Simulation summary

crystal	space group	theory	remark	bulk over shear modulus	longitudinal sound speed [km/s]	transverse sound speed [km/s]	mean sound speed [km/s]	Debye temperature [K]	minimum lattice thermal conductivity [W/(m K)]	measured
CuTi2Te4	Fd-3m	r2SCAN+rVV10	metallic, and in good metals electrons carry most of the heat	2.65	4.00	2.01	2.25	227	0.51	-
PdTi2S6	P-1	r2SCAN+rVV10	-	1.56	4.37	2.57	2.85	316	0.73	-
NaBC6H3F5	P2_1	r2SCAN+rVV10	-	3.06	3.61	1.72	1.94	261	0.80	-
Zr4PtAl	I422	r²SCAN	metallic, and in good metals electrons carry most of the heat	5.70	4.41	1.66	1.88	205	0.57	-
ZnNiGeO4	P4122	r2SCAN+U	-	2.33	7.08	3.70	4.14	568	1.7	-
K2Co(SeO4)2·2H2O	P-1	r2SCAN+U	-	1.94	4.24	2.34	2.61	334	0.92	-
Sr2CaBiN	P4/mmm	r2SCAN+rVV10	-	1.19	4.51	2.84	3.13	313	0.64	-
LaCu3Co4O12	Im-3	r2SCAN+U	-	1.80	7.79	4.40	4.89	696	2.1	-
FeNi4Pt3	Immm	r²SCAN	metallic, and in good metals electrons carry most of the heat	2.36	4.98	2.59	2.90	370	1.0	-
InSe3	P1	r2SCAN+rVV10	-	2.14	2.54	1.36	1.52	148	0.31	-
Sr2MnSnO6	P4/mmm	r2SCAN+U	-	1.57	7.29	4.28	4.74	613	1.7	-
Ta2O5	Pmmn	r²SCAN	-	3.49	6.25	2.85	3.21	398	1.2	Ta2O5 (phase not stated): longitudinal speed of sound 4.8 km/s (textured sputtered film, surface acoustic waves), transverse speed of sound 2.6 km/s (textured polycrystalline sputtered film)
ZrTa3Ni2	Fmm2	r²SCAN	metallic, and in good metals electrons carry most of the heat	3.50	4.62	2.10	2.37	280	0.77	-
CaLu2O4	Fd-3m	r²SCAN	-	2.51	5.26	2.68	3.00	363	0.97	-
Pt2B	Fddd	r²SCAN	metallic, and in good metals electrons carry most of the heat	4.48	4.33	1.80	2.03	257	0.79	-
brownmillerite Sr2MnAlO5	-	r2SCAN+U	-	2.03	6.73	3.67	4.09	517	1.4	-
Ba2InO3Cl	P4/nmm	r²SCAN	-	2.01	4.54	2.48	2.77	307	0.73	-
Sc2RhGa	P4/mmm	r²SCAN	metallic, and in good metals electrons carry most of the heat	2.58	5.20	2.63	2.95	337	0.86	-
SrSn	Pnma	r²SCAN	metallic, and in good metals electrons carry most of the heat	1.47	3.74	2.23	2.47	225	0.43	-
sillimanite-type LiZn(SO4)F	-	r²SCAN	-	2.71	5.90	2.93	3.29	443	1.3	-
Ca2Cu3Ga4Al	P-4m2	r²SCAN	metallic, and in good metals electrons carry most of the heat	2.10	4.87	2.63	2.93	334	0.82	-
vaterite-type ErBO3	C2/c	r²SCAN	-	1.71	6.87	3.94	4.37	593	1.7	-
Zr5Mn4Fe	P4/mmm	r²SCAN	metallic, and in good metals electrons carry most of the heat	2.53	4.33	2.20	2.47	277	0.69	-
CuSc2InS4	Cmcm	r²SCAN	-	1.77	5.17	2.94	3.26	357	0.83	-
Mn2Rh5ZnB2	P4/mbm	r²SCAN	metallic, and in good metals electrons carry most of the heat	2.08	5.98	3.24	3.61	464	1.3	-
Sr4Pd2In3	C2/m	r²SCAN	metallic, and in good metals electrons carry most of the heat	2.13	3.12	1.68	1.87	178	0.37	-
InNbO4	Cmmm	r²SCAN	-	2.33	7.07	3.69	4.13	532	1.5	-
RbSb(AsO4)2	P-3	r²SCAN	-	1.18	3.71	2.34	2.58	304	0.73	-
CrAl5	R-3c	r²SCAN	metallic, and in good metals electrons carry most of the heat	1.03	7.33	4.76	5.22	634	1.6	-
Cr2ZrTe4	C2/m	r2SCAN+rVV10	metallic, and in good metals electrons carry most of the heat	1.71	3.95	2.26	2.51	252	0.53	-
CaGeSeO6	P-31c	r²SCAN	-	1.86	6.94	3.88	4.32	569	1.6	-
Pd3Cu2Zn	P-3m1	r²SCAN	metallic, and in good metals electrons carry most of the heat	2.87	4.86	2.37	2.66	333	0.95	-